Within r²SCAN, Zn substituting for Al in Pd3Al (P4/mbm) (1 in 8) is found to have a ΔE_sub of 1.27 eV.
A S substitutional on Se in Pt2RbSe3 (R-3m, No. 166) (substituted fraction x = 1/12) was studied in GGA-PBEsol, where its ΔE_sub equals -0.16 eV.
Within PET-OMAD-S (machine-learned potential), a Si substitutional on Te in stannite Cu2HgSnTe4 (substituted fraction x = 1/16) is found to have a ΔE_sub of 1.26 eV.
Within PET-MAD-S 1.6 (machine-learned potential), an In substitutional on Ga in CGaNb2 (R-3m, No. 166) (substituted fraction x = 1/7) is found to have a ΔE_sub of 0.39 eV.